{"compound": "Sr2Ag6Al3Ga", "space_group": "P-6m2", "method": "SCAN+rVV10", "E_f [eV atom⁻¹]": -0.30}